Computed values

Q: What does hybrid DFT (HSE06) give for Cs2PdCl4 (No. 123)?
A: The computed minimum direct band gap is 3.423 eV.

Task: estimate the DFT (LDA) result for LaBiAl2O6 (No. 44) (+3% uniaxial strain along [100]).
Answer: volume per atom 10.8 A^3/atom